formula, case, method, remark, result
"indium gallium oxide (amorphous, 1 In per 2 Ga)", hydroxyl's O at interstitial H (charge +1), HSE06 ΔSCF on r²SCAN geometries, a learned potential made the glass; some sites include a lasting rearrangement of the glass, 1σ scatter in ΔEB(O 1s) over 8 sites 0.33 eV
"amorphous multicomponent oxide with In, Ga and Zn cations in a mole ratio of 1:3:2", hydroxyl's O at an O vacancy holding two H (charge +2), LAK ΔSCF on r²SCAN geometries, a learned potential made the glass; some sites include a lasting rearrangement of the glass, 1σ scatter in ΔEB(O 1s) over 6 sites 0.55 eV
"amorphous multicomponent oxide with In, Ga and Zn cations in a mole ratio of 3:2:1", O atom (of those within 4 Å) whose 1s level changes most at an O vacancy holding one H (charge -1; with two electrons trapped on metals), LAK ΔSCF on r²SCAN geometries, not checked against measurements; a learned potential made the glass; most sites may ionize in a larger cell; some sites include a lasting rearrangement of the glass; most sites are probably less stable than at charge +1, 1σ scatter in ΔEB(O 1s) over 6 sites 0.35 eV
"indium zinc oxide (amorphous, 1 In per 5 Zn)", hydroxyl's O at interstitial H (charge +1), HSE06 ΔSCF on r²SCAN geometries, a learned potential made the glass; most sites include a lasting rearrangement of the glass, 1σ scatter in ΔEB(O 1s) over 8 sites 0.44 eV
"amorphous multicomponent oxide with In, Ga and Zn cations in a mole ratio of 1:2:1", O atom (of those within 4 Å) whose 1s level changes most at an O vacancy (charge +2), HSE06 ΔSCF on r²SCAN geometries, not checked against measurements; a learned potential made the glass; some sites include a lasting rearrangement of the glass, 1σ scatter in ΔEB(O 1s) over 16 sites 0.44 eV
"indium gallium oxide (amorphous, 3 In per 1 Ga)", O atom (of those within 4 Å) whose 1s level changes most at an O vacancy holding one H (charge -1; with two electrons trapped on metals), HSE06 ΔSCF on r²SCAN geometries, not checked against measurements; a learned potential made the glass; most sites may ionize in a larger cell; some sites include a lasting rearrangement of the glass; most sites are probably less stable than at charge +1, 1σ scatter in ΔEB(O 1s) over 9 sites 0.44 eV
amorphous InGaZnO4 (cooled at 270 K/ps), O atom (of those within 4 Å) whose 1s level changes most at an O vacancy holding one H (charge +1), LAK ΔSCF on r²SCAN geometries, not checked against measurements; a learned potential made the glass; some sites include a lasting rearrangement of the glass, 1σ scatter in ΔEB(O 1s) over 24 sites 0.42 eV
"gallium zinc oxide (amorphous, 1 Ga per 1 Zn)", hydroxyl's O at interstitial H (charge -1; with two electrons trapped on metals), LAK ΔSCF on r²SCAN geometries, a learned potential made the glass; some sites may ionize in a larger cell; most sites include a lasting rearrangement of the glass; most sites are probably less stable than at charge +1, 1σ scatter in ΔEB(O 1s) over 8 sites 0.30 eV
"gallium zinc oxide (amorphous, 1 Ga per 5 Zn)", O atom (of those within 4 Å) whose 1s level changes most at an O vacancy holding one H (charge +1), r²SCAN ΔSCF, not checked against measurements; a learned potential made the glass; some sites include a lasting rearrangement of the glass, 1σ scatter in ΔEB(O 1s) over 6 sites 0.56 eV
"amorphous multicomponent oxide with In, Ga and Zn cations in a mole ratio of 4:1:1", O atom (of those within 4 Å) whose 1s level changes most at an O vacancy holding one H (charge -1; with two electrons trapped on metals), LAK ΔSCF on r²SCAN geometries, not checked against measurements; a learned potential made the glass; most sites may ionize in a larger cell; some sites aren't minima in HSE06; some sites include a lasting rearrangement of the glass; most sites are probably less stable than at charge +1, 1σ scatter in ΔEB(O 1s) over 10 sites 0.32 eV
"amorphous multicomponent oxide with In, Ga and Zn cations in a mole ratio of 1:4:1", O atom (of those within 4 Å) whose 1s level changes most at an O vacancy (charge +2), LAK ΔSCF on r²SCAN geometries, not checked against measurements; a learned potential made the glass; some sites include a lasting rearrangement of the glass, 1σ scatter in ΔEB(O 1s) over 8 sites 0.60 eV
"amorphous multicomponent oxide with In, Ga and Zn cations in a mole ratio of 5:1:3", O atom (of those within 4 Å) whose 1s level changes most at an O vacancy (charge +2), HSE06 ΔSCF on r²SCAN geometries, not checked against measurements; a learned potential made the glass; some sites aren't minima in HSE06; some sites include a lasting rearrangement of the glass, 1σ scatter in ΔEB(O 1s) over 16 sites 0.34 eV
"indium zinc oxide (amorphous, 1 In per 2 Zn)", O atom (of those within 4 Å) whose 1s level changes most at an O vacancy (charge +2), LAK ΔSCF on r²SCAN geometries, not checked against measurements; a learned potential made the glass; some sites aren't minima in HSE06; some sites include a lasting rearrangement of the glass, 1σ scatter in ΔEB(O 1s) over 8 sites 0.16 eV
amorphous In-Ga oxide (In:Ga = 1:5), O atom (of those within 4 Å) whose 1s level changes most at an O vacancy holding one H (charge -1; with two electrons trapped on metals), r²SCAN ΔSCF, not checked against measurements; a learned potential made the glass; some sites include a lasting rearrangement of the glass; most sites are probably less stable than at charge +1, 1σ scatter in ΔEB(O 1s) over 6 sites 0.47 eV
"amorphous multicomponent oxide with In, Ga and Zn cations in a mole ratio of 2:1:3", O atom (of those within 4 Å) whose 1s level changes most at an O vacancy (charge +2), r²SCAN ΔSCF, not checked against measurements; a learned potential made the glass; some sites include a lasting rearrangement of the glass, 1σ scatter in ΔEB(O 1s) over 8 sites 0.47 eV
amorphous In-Zn oxide (In:Zn = 1:3), O atom (of those within 4 Å) whose 1s level changes most at an O vacancy holding one H (charge -1; with two electrons trapped on metals), HSE06 ΔSCF on r²SCAN geometries, not checked against measurements; a learned potential made the glass; most sites may ionize in a larger cell; some sites include a lasting rearrangement of the glass; most sites are probably less stable than at charge +1, 1σ scatter in ΔEB(O 1s) over 9 sites 0.74 eV
"amorphous multicomponent oxide with In, Ga and Zn cations in a mole ratio of 4:2:3", O atom (of those within 4 Å) whose 1s level changes most at interstitial H (charge -1), HSE06 ΔSCF on r²SCAN geometries, not checked against measurements; a learned potential made the glass; some sites include a lasting rearrangement of the glass; most sites probably have a lower form, 1σ scatter in ΔEB(O 1s) over 23 sites 0.42 eV
"amorphous multicomponent oxide with In, Ga and Zn cations in a mole ratio of 2:1:1", hydroxyl's O at interstitial H (charge +1), LAK ΔSCF on r²SCAN geometries, a learned potential made the glass; some sites aren't minima in HSE06; some sites include a lasting rearrangement of the glass, 1σ scatter in ΔEB(O 1s) over 27 sites 0.36 eV
"gallium zinc oxide (amorphous, 5 Ga per 1 Zn)", O atom (of those within 4 Å) whose 1s level changes most at interstitial H (charge -1), r²SCAN ΔSCF, not checked against measurements; a learned potential made the glass; some sites include a lasting rearrangement of the glass; most sites probably have a lower form, 1σ scatter in ΔEB(O 1s) over 8 sites 0.24 eV
amorphous In-Ga-Zn oxide (In:Ga:Zn = 1:1:2), O atom (of those within 4 Å) whose 1s level changes most at an O vacancy holding one H (charge -1; with two electrons trapped on metals), HSE06 ΔSCF on r²SCAN geometries, not checked against measurements; a learned potential made the glass; most sites may ionize in a larger cell; most sites include a lasting rearrangement of the glass; most sites are probably less stable than at charge +1, 1σ scatter in ΔEB(O 1s) over 13 sites 0.68 eV
"amorphous multicomponent oxide with In, Ga and Zn cations in a mole ratio of 2:1:2", O atom (of those within 4 Å) whose 1s level changes most at interstitial H (charge -1), HSE06 ΔSCF on r²SCAN geometries, not checked against measurements; a learned potential made the glass; some sites aren't minima in HSE06; some sites include a lasting rearrangement of the glass; most sites probably have a lower form, 1σ scatter in ΔEB(O 1s) over 16 sites 0.34 eV
"indium zinc oxide (amorphous, 5 In per 1 Zn)", O atom (of those within 4 Å) whose 1s level changes most at interstitial H (charge -1), LAK ΔSCF on r²SCAN geometries, not checked against measurements; a learned potential made the glass; some sites include a lasting rearrangement of the glass; most sites probably have a lower form, 1σ scatter in ΔEB(O 1s) over 8 sites 0.30 eV
amorphous In-Ga oxide (In:Ga = 1:1), O atom (of those within 4 Å) whose 1s level changes most at an O vacancy (charge +2), LAK ΔSCF on r²SCAN geometries, not checked against measurements; a learned potential made the glass; some sites include a lasting rearrangement of the glass, 1σ scatter in ΔEB(O 1s) over 16 sites 0.58 eV
"amorphous multicomponent oxide with In, Ga and Zn cations in a mole ratio of 1:1:4", O atom (of those within 4 Å) whose 1s level changes most at an O vacancy (charge +2), r²SCAN ΔSCF, not checked against measurements; a learned potential made the glass; some sites include a lasting rearrangement of the glass, 1σ scatter in ΔEB(O 1s) over 16 sites 0.45 eV
"amorphous multicomponent oxide with In, Ga and Zn cations in a mole ratio of 3:1:1", hydroxyl's O at an O vacancy holding two H (charge +2), HSE06 ΔSCF on r²SCAN geometries, a learned potential made the glass, 1σ scatter in ΔEB(O 1s) over 4 sites 0.66 eV